Computed values

## CoF<sub>2</sub>(110) slab, reaction Co* + F* + CH4(g) → Co(CH3)* + HF(g) at a top Co atom (originally bonded to 5 F), 1.25 nm² cell
rev-vdW-DF2//r²SCAN+rVV10 results
remark: not checked against measurements; its electronic state is in doubt
reaction energy of ligand uptake: 1.95 eV

## H_ad on Cp/Ir(211) with a Cp surface density of 1.6 nm⁻², 1.82 nm² cell
optB88-vdW//rev-vdW-DF2 results
remark: the same calculation in rev-vdW-DF2 missed its lab check on clean surfaces
reaction energy of formation from gaseous H<sub>2</sub>: -0.70 eV